{"compound": "quartz (SiO2)", "space_group": "P3_221, trigonal", "system": "substitutional magnesium impurity at the silicon site neighboring a vacant oxygen site, defect charge of 0", "method": "r2SCAN", "Q_O (Bader, single atom at r = 4.7 Å from the defect centre) [e]": -1.61, "Q_Si (Bader, single atom at r = 5.1 Å from the defect centre) [e]": 3.21, "mean Bader charge on 2 Si atoms at 5.2 Å from the defect centre [e]": 3.21}
{"compound": "gaseous CoOBr2⁻", "system": "quintet, anion of: dibromooxocobalt", "method": "ωB97X-D3(BJ)", "interatomic distance d(Co-O) [Å]": 1.641, "center–ligand internuclear distance R(Co–Br) [Å]": 2.373, "Br–Co–Br angle [°]": 117, "bromine–cobalt–oxygen angle [°]": 121}